Compound  Case  Method  Remark  Result
the reaction Rh(CH2CHCH2)3* + O* → Rh(CH2CHCH2)2* + CH2CHCH2O* on Rh(111) precovered with 5.7 CO per nm²  1.57 nm² cell  RPBE//rev-vdW-DF2  the barrier may be too low, as DFT didn't follow the whole path; DFT didn't follow the whole path  activation barrier from the separately adsorbed reactants 1.56 eV; reverse activation barrier from the separately adsorbed products 1.89 eV
reaction Ir(EtCp)(cod)* + O* → Ir(cyclo[C(CHCH3)CHCHCHCH])(cod)* + OH* on Ir(111)  cod: 1,5-cyclooctadiene  optB88-vdW//rev-vdW-DF2  the same calculation in rev-vdW-DF2 missed its lab check  activation barrier from the separately adsorbed reactants 1.30 eV
surface reaction H₂O* + I* ⟶ HI* + OH* on the Ru(0001) slab  -  rev-vdW-DF2  this method missed its lab check; the top lies below the separated reactants or products  activation barrier from the separately adsorbed reactants 1.82 eV
MoF₆* + H* → MoF₅* + HF* over Mo(110) at an H precoverage of 5.3 per nm²  slab cell with a surface area of 1.12 nm²  RPBE//rev-vdW-DF2  only an estimate, as no saddle converged; further bonds break past the saddle  activation barrier from the separately adsorbed reactants 0.84 eV
reaction NH* + O* → OH* + N* on Al-terminated θ-CuAl2(001)  -  RPBE//rev-vdW-DF2  -  activation barrier from the separately adsorbed reactants 1.91 eV
reaction Co(Me-amd)2* + O* → Co(CH3NC(CH3)NCH2)(Me-amd)* + OH* on Co(0001)  Me-amd: N,N'-dimethylacetamidinate  r²SCAN+rVV10//rev-vdW-DF2  the same calculation in rev-vdW-DF2 missed its lab check; its magnetic state may differ from rev-vdW-DF2's  activation barrier from the separately adsorbed reactants 1.00 eV
reaction Ni(Cp)* + H* → Ni* + CpH* on Si-terminated NiSi2(111)  -  optB88-vdW//rev-vdW-DF2  the same calculation in rev-vdW-DF2 missed its lab check; the saddle is only one stage's, and another may be higher; DFT didn't follow the whole path  activation barrier from the separately adsorbed reactants 1.32 eV
reaction MoCp(NH)* + H* → Mo(NH)* + CpH* on Mo/N-terminated β-Mo2N(001)  -  RPBE//rev-vdW-DF2  the saddle is only one stage's, and another may be higher; the barrier may be too low, as DFT didn't follow the whole path; DFT didn't follow the whole path; the saddle is mainly another motion than the bond's breaking  activation barrier from the separately adsorbed reactants 2.71 eV
step in which adsorbed Al(C₂H₅)₂ and adsorbed TiBr₄ react to give adsorbed Al(C₂H₅)₂Br and adsorbed TiBr₃ on Al-terminated Al₃Ti(110)  -  r²SCAN+rVV10//rev-vdW-DF2  the same calculation in rev-vdW-DF2 missed its lab check; may include the slab's own magnetism; the program warned about an electronic state; a reactant or product has no intact minimum  activation barrier from the separately adsorbed reactants 0.36 eV
surface reaction Si₃H₈_ads + F_ads → SiH₃SiH₂SiH₂_ads + HF_ads on Si-terminated NbSi₂(10-12)  -  RPBE//rev-vdW-DF2  a lower path, on which other bonds change too, may exist; only an estimate, as no saddle converged  activation barrier from the separately adsorbed reactants 1.58 eV
reaction hfac* + O* → CF3C(O)CC(CF3)O* + OH* on Cu(111)  hfac: hexafluoroacetylacetonate  r²SCAN+rVV10//rev-vdW-DF2  the same calculation in rev-vdW-DF2 missed its lab check  activation barrier from the separately adsorbed reactants 0.77 eV
reaction SiH4* + Cl* → SiH3* + HCl* on Si-terminated C54-TiSi2(111) precovered with 7.3 Cl per nm²  slab cell with a surface area of 1.36 nm²  RPBE//rev-vdW-DF2  the surface itself rearranges; the layer rearranges into a lower form than its reference; an adsorbed state may be short-lived; the layer has a lower arrangement that the search missed; the layer rearranges into a higher form than its reference, and a lower one may exist; may include a further rebuilding of the surface; a lower path may have been missed  activation barrier from the separately adsorbed reactants 1.89 eV; reverse activation barrier from the separately adsorbed products 1.76 eV
elementary step TiF₄* + AlH₂* → AlH₂F* + TiF₃* on the Al-terminated (110) surface of γ-TiAl  -  r²SCAN+rVV10//rev-vdW-DF2  the same calculation in rev-vdW-DF2 missed its lab check; the slab's lower magnetic state isn't used  activation barrier from the separately adsorbed reactants 0.72 eV
reaction NH₃* + F* → NH₂* + HF* on Ru/Si-terminated CsCl-type RuSi(110)  -  RPBE//rev-vdW-DF2  -  activation barrier from the separately adsorbed reactants 1.39 eV
the reaction (Cp)* + O* → cyclo[CCHCHCHCH]* + OH* on W(110)  -  rev-vdW-DF2  this method missed its lab check  activation barrier from the separately adsorbed reactants 1.45 eV
surface reaction CH₃CH* + O* ⟶ CH₃C* + OH* on the Ni(111) slab  -  rev-vdW-DF2  this method missed its lab check  activation barrier from the separately adsorbed reactants 1.10 eV
Langmuir–Hinshelwood reaction of Ta(NH₂)Cl₅* with H* yielding Ta(NH₂)Cl₄* and HCl* on N-terminated epsilon-TaN(10-11)  -  optB88-vdW//rev-vdW-DF2  the same calculation in rev-vdW-DF2 missed its lab check; only an estimate, as no saddle converged; a reactant or product has no intact minimum  activation barrier from the separately adsorbed reactants 3.58 eV
the reaction H2* + Br* → HBr* + H* on Si-terminated hexagonal MoSi2(10-11)  -  optB88-vdW//rev-vdW-DF2  the same calculation in rev-vdW-DF2 missed its lab check; the surface itself rearranges; DFT didn't follow the whole path  activation barrier from the separately adsorbed reactants 1.32 eV
elementary step IrCl(CO)₃* + H* → Ir(CO)₃* + HCl* on Al/Ir-terminated IrAl(110)  -  r²SCAN+rVV10//rev-vdW-DF2  the same calculation in rev-vdW-DF2 missed its lab check; an earlier saddle may be higher  activation barrier from the separately adsorbed reactants 1.12 eV
reaction of adsorbed SiN(CH₃)₂ with adsorbed H to give adsorbed HN(CH₃)₂ and adsorbed Si on the Si-terminated (111) surface of CoSi₂  -  rev-vdW-DF2  this method missed its lab check  activation barrier from the separately adsorbed reactants 1.05 eV